compound & space group & system & functional & result \\
\hline
BaSrZrPbO$_6$ & F$\bar{4}$3m, no. 216 & - & PBE & volume per atom 15.5 Å^3/atom \\
ordered Mg$_{0.6}$Zn$_{0.4}$O & C2/m, no. 12 & neutral point defect Vac$_{\mathrm{O}}$ (next to 5 Mg and 1 Zn), vs. pure elements, 30 atoms/cell & SevenNet-0+D3(BJ) (machine-learned potential) & defect formation enthalpy ΔH$_f$ 6.78 eV \\